compound & case & theory & remark & result \\
\hline
the aqueous oxidation of the Si-Ge bond of SiH(GeH3)F-GeH3 (a cluster model of SiGe) by peracetic acid & 3 further explicit waters, etchant at 1 mol/L, multistep oxidation & LC-ωPBE-D3(BJ)/SMD//B3LYP-D4 & this method missed its lab check; in ωB97M-V/SMD it lies below a neighboring minimum, so is no barrier from that side & ΔG at 25 °C from the separated reactants to the first transition state (Si–O bond formation with hydrogen transfer) 38.0 kJ/mol \\
aqueous cleavage of the Si-N bond of SiF3-NHSiH3 (a cluster model of silicon nitride) by acetic acid & associative attack at 1 molar etchant, with 3 more water molecules included explicitly & LC-ωPBE-D3(BJ)/SMD//B3LYP-D4 & this method missed its lab check; no saddle was found, so a constrained structure stands in for it; in ωB97M-V/SMD it lies below a neighboring minimum, so is no barrier from that side & free energy of the Si–O bond-forming transition state TS1 relative to the isolated reactants at 25 °C 19.9 kJ/mol \\
aqueous cleavage of the Si-N bond of SiF2-NH in the ring SiF2NH(SiH2NH)2 (a cluster model of silicon nitride) by HF with H3O⁺ & reactants plus 3 explicit H2O, preformed etchant complex conc. 1 M, associative mechanism & PBE0-D3(BJ)/SMD//B3LYP-D4 & this method missed its lab check; in ωB97M-V/SMD it lies below a neighboring minimum, so is no barrier from that side & ΔG at 25 °C from the separated reactants to the first transition state (Si–F bond formation with hydrogen transfer) 33.0 kJ/mol \\
the aqueous cleavage of the Nb-O bond of NbO(OH)2-ONbO(OH)2 (a cluster model of Nb2O5) by H2O2 (keeping its O-O bond) & 3 further explicit waters, etchant at 1 mol/L, a path on which the metal first binds the new group & LC-ωPBE-D3(BJ)/SMD//B3LYP-D4 & this method missed its lab check; in ωB97M-V/SMD it lies below a neighboring minimum, so is no barrier from that side; includes the metal's uptake of water; the metal may hold too few waters; forms with a further bridge, which can be much lower, were left out & free energy of the Nb–O bond-forming transition state TS1 relative to the isolated reactants at 25 °C -2.1 kJ/mol; relative Gibbs energy of TS3 at 25 °C (Nb-O bond formation and H transfer, separated reactants = 0) -16.5 kJ/mol \\
aqueous cleavage of the Si-Si bond of SiH2(OH)-SiH2CH3 (a cluster model of carbon-doped silicon) by F⁻ & associative attack at 1 molar etchant, with 3 more water molecules included explicitly & LC-ωPBE-D3(BJ)/SMD//B3LYP-D4 & this method missed its lab check; no saddle was found, so a constrained structure stands in for it & free energy of the Si–F bond-forming transition state TS1 relative to the isolated reactants at 25 °C 51.9 kJ/mol \\
the aqueous cleavage of the Si-C bond of SiF3-CH3 (a cluster model of a low-k organosilicate) by acid hydrolysis with H3O⁺ & 2 further explicit waters, etchant at 1 mol/L, associative path & ωB97M-V/SMD//B3LYP-D4 & this method missed its lab check; in ωB97M-V/SMD it lies below a neighboring minimum, so is no barrier from that side; probably too high, as the hydronium must stay beside the bond & free energy of the Si–O bond-forming transition state TS1 relative to the isolated reactants at 25 °C 60.3 kJ/mol \\
the aqueous oxidation of the Si-H bond of Si(OH)F2-H by H2O2 & 3 further explicit waters, etchant at 1 mol/L, multistep oxidation & LC-ωPBE-D3(BJ)/SMD//B3LYP-D4 & this method missed its lab check; in ωB97M-V/SMD it lies below a neighboring minimum, so is no barrier from that side & ΔG at 25 °C from the separated reactants to the first transition state (Si–O bond formation with hydrogen transfer) 38.7 kJ/mol \\
splitting of Ge(OH)3-OGe(OH)3 (GeO2 model cluster) at the Ge–O bond by H2O2 (its O–O bond remaining unbroken) under aqueous conditions & associative attack at 1 molar etchant, with 3 more water molecules included explicitly & r²SCAN-D4/SMD//B3LYP-D4 & this method missed its lab check; in ωB97M-V/SMD it lies below a neighboring minimum, so is no barrier from that side & ΔG at 25 °C from the separated reactants to the first transition state (Ge–O bond formation with hydrogen transfer) 21.2 kJ/mol; G(TS2) − G(separated reactants) for H transfer at 25 °C 26.9 kJ/mol \\